formula & space group & method & elastic constant C13 [GPa] & elastic constant C33 [GPa] & elastic constant C44 [GPa] & Poisson's ratio (Hill average) & longitudinal speed of sound in a polycrystal [km/s] & transverse speed of sound in a polycrystal [km/s] \\
\hline
Ba$_4$PbTeSe$_4$ & I4/m & GGA-PBEsol & 12.87 & 98.31 & 13.42 & 0.274 & 3.466 & 1.934 \\
NaTaO$_2$ & P6$_3$/mmc & LDA & 68.21 & 276.3 & 90.57 & 0.221 & 6.063 & 3.627 \\
VIr$_2$Rh & P4/mmm & HSE06 & 232.7 & 566.6 & 283.5 & 0.223 & 6.292 & 3.756 \\
ZnInGaS4 & I-4 & GGA-PBEsol & 30.53 & 60.42 & 33.42 & 0.255 & 4.317 & 2.476 \\